Computed values

Within r²SCAN, Ge substituting for As (site 2 of 2) in a sheet of As2O3 (1 in 8) is found to have a total magnetic moment per cell of 1 Bohr magnetons and a maximum site-projected spin moment of 0.144 Bohr magnetons.